{"formula": "an extra Nb atom in hydrogenated amorphous silicon nitride (SiN:H) with 20% H", "case": "charge +3, mean over cells' lowest sites", "xc": "r²SCAN", "remark": "this method missed its lab check; the glass is a bond-switching model; the guest binds to a flaw of the glass in some cells", "nearest-neighbour distance from Nb [Å]": 1.99}
{"formula": "amorphous ternary oxide containing gallium and zinc in a mole ratio of 1 to 1", "case": "Ga atom (bonded to 4 O; to 5 O without the defect; 3.81 Å from the defect) at an O vacancy (charge 0; the missing O was bonded to 4 Zn; nearest metals Zn at 1.8 Å, Zn at 1.8 Å, Zn at 1.9 Å, Zn at 3.0 Å and Ga at 3.3 Å)", "xc": "r²SCAN", "remark": "not checked against measurements; a learned potential made the glass; with the core hole its sign may differ", "initial-state Ga 1s core-level binding energy shift relative to the Ga average in the defect-free film [eV]": 0.02, "initial-state Ga 1s core-level shift (CLS) from the same atom's binding energy in the pristine structure [eV]": 0.16}
{"formula": "SiH3CH3 adsorbed on Si-terminated CoSi2(111) precovered with 3.4 ethylcyclopentadienyl (EtCp) per nm²", "case": "simulation cell of 1.49 nm² in the surface plane", "xc": "optB88-vdW//rev-vdW-DF2", "remark": "the same calculation in rev-vdW-DF2 missed its lab check on clean surfaces; the layer has a lower arrangement that the search missed", "adsorption energy ΔE_ads (exothermic negative) [eV]": -0.43}
{"formula": "CH3CH(CH3)NCCH3(ads) → CH3C(CH3)NCCH3(ads) + H(ads) on Al-terminated NiAl(100)", "xc": "r2SCAN+rVV10//rev-vdW-DF2", "remark": "the same calculation in rev-vdW-DF2 missed its lab check", "forward activation barrier from the adsorbed reactant [eV]": 0.91}
{"formula": "cubic BAs", "sg": "F-43m", "case": "Sn migration by the interstitial mechanism, path: the lowest for long-range travel, charge 0", "xc": "r²SCAN", "remark": "not checked against measurements", "Em(ΔV/V0 = -1.5%, hydrostatic strain) [eV]": 2.698, "Em(ΔV/V0 = +1.5%, hydrostatic strain) [eV]": 2.866, "migration energy at -2% biaxial strain in the (001) plane for the most favorable orientation [eV]": 2.884, "migration energy at +2% biaxial strain in the (001) plane for the most favorable orientation [eV]": 3.059, "diffusion barrier for the most favourable orientation under uniaxial [110] loading, strain -1% [eV]": 2.819, "diffusion barrier for the most favourable orientation under uniaxial [110] loading, strain +1% [eV]": 2.896}
{"formula": "β-Si3N4(0001) terminated with 6.0 OH and 6.0 NH per nm², at an adsorbed HF coverage of 1.3 per nm²", "case": "removal of one surface atom as NH3(g), lateral cell area of 1.50 nm²", "xc": "r2SCAN+rVV10", "remark": "not checked against measurements; a rebuilt layer, which a real surface needn't reach; an upper bound; the starting surface has a lower form", "minimum removal energy over the sites sampled, any ligands coming from the surface [eV]": 0.73}
{"formula": "interstitial H near the interface of Al2O3 on Si(001)", "case": "7.9 Å into the Si from interface 2, the lower (001) face of Si against Al2O3, bonded to 2 Si at charge +1, bonded to 1 Si at charge -1", "xc": "TASK", "remark": "one site in one model; its depth differs with its charge; the same calculation in HSE06 missed its lab check", "U_eff = E(q+1) + E(q−1) − 2E(q) at q = 0 [eV]": -0.10}
{"formula": "N2H4* → NH2NH* + H* on Mo(321) already carrying 2.7 × 10¹⁴ CH2CHCH2/cm²", "case": "simulation cell of 1.11 nm² in the surface plane", "xc": "harmonic transition-state theory on optB88-vdW//rev-vdW-DF2", "remark": "the same calculation in rev-vdW-DF2 missed its lab check on clean surfaces' barriers; the layer rearranges into a higher form than its reference, and a lower one may exist", "log₁₀ of the forward rate constant kf (s⁻¹) at 200 °C": 10.1, "log₁₀ of the forward rate constant kf (s⁻¹) at 300 °C": 10.5, "log₁₀ of the forward rate constant kf (s⁻¹) at 400 °C": 10.8}
{"formula": "Al2SbAs", "sg": "P-4m2", "case": "S on As's site, an ordered alloy, with the pure elements as reservoirs", "xc": "rev-vdW-DF2 with HSE06 band edges", "remark": "not checked against measurements", "defect formation energy at mid-gap [eV]": -0.47, "favored charge state for the Fermi level at the gap center [e]": 1}
{"formula": "SiBCN glass (H atomic fraction 8%, model stoichiometry Si28B24N54C8H10)", "case": "reaction B-C + HBr → B-Br + H-C of one molecule with one B-C bond, at the bond site of the lowest-energy saddle point identified", "xc": "r2SCAN+rVV10", "remark": "barely checked against measurements; the glass is a bond-switching model; this glass's gap and easiest reactions may be those of defects; probably about 0.2 eV too low, to judge by coupled cluster on molecules; the molecule may have easier ways to react", "activation energy Ea from the lowest-energy pre-reaction state at the bond [eV]": 2.14}
{"formula": "Si", "sg": "No. 227", "case": "V on an interstitial site at the 90° Lomer dislocation, Burgers vector 1/2⟨110⟩, line along ⟨110⟩, glide plane (001), core structure: 5/7 ring, one defect per 15.4 Å of line", "xc": "dielectric-dependent r2SCAN hybrid on r2SCAN geometries", "remark": "the same calculation in r2SCAN missed its lab check; may be much too strong, as the cell's other dislocations add to the shear; the clean core has a lower form, which was corrected for; the crystal between the cell's cores is strongly sheared", "defect–dislocation binding energy at midgap EF, q = 0 at the core and q = +1 in the bulk, positive for attraction [eV]": 0.39}
{"formula": "amorphous In2O3", "case": "O atom (bonded to 3 In; 3.00 Å from the defect) at an O vacancy holding two H (charge 0; as two H on metals; the missing O was bonded to 4 In; nearest metals In at 2.1 Å, In at 2.2 Å, In at 2.4 Å, In at 2.9 Å and In at 3.9 Å)", "xc": "r²SCAN", "remark": "such values missed their lab check; a learned potential made the glass", "¹⁷O quadrupole coupling constant (C_Q) [MHz]": 3.86, "electric field gradient asymmetry parameter": 0.50}